[r2SCAN meta-GGA] Zr4Al3Pb2C5 in R3m: mass density = 7.00 g/cm3, E_coh = 6.09 eV per atom, density of states at the Fermi level = 0.407 per eV per atom